DFT results

* In4SiGeS2Te4 in Amm2, at 1.5 GPa: HSE06 hybrid DFT electronic density of states near the Fermi level (within about 0.4 eV) 0.338 states/eV per atom